First-principles data

A surface Al atom (bonded to 9 Al, and to Ge of the adsorbate; 0.2 Å above the adsorbate-free surface's top heavy atom) beside the adsorbed product of the step GeH4 → GeH3* + H* on bare Al(111) (coverage 0.91 per nm²) was studied in r2SCAN+rVV10 (remark: the product may have lower forms), where its smallest bonded Al–Al distance equals 2.80 Å, its longest Al–Al bond equals 3.02 Å and its surface–adsorbate Al–Ge bond length equals 2.52 Å.